{"formula": "Mn2TiReO6", "sg": "R3, rhombohedral", "xc": "r2SCAN+U", "calculated band-gap energy [eV]": 1.42}
{"formula": "Sr4CaMg2Pt", "sg": "Fmmm", "case": "no spin", "xc": "DFT-r2SCAN", "enthalpy of formation [eV atom⁻¹]": -0.26}
{"formula": "Re2RuC", "sg": "P-6m2, hexagonal", "xc": "DFT-r2SCAN", "net spin moment [μB/atom]": 0.00}
{"formula": "Sr6CoInSi", "sg": "Immm, orthorhombic", "xc": "DFT-r2SCAN", "calculated density [g/cc]": 3.66, "decomposition energy ΔE_d (compound minus competing phases) [meV atom⁻¹]": 139, "energy of cohesion [eV atom⁻¹]": 2.68, "Fermi-level density of states [per eV per atom]": 0.35}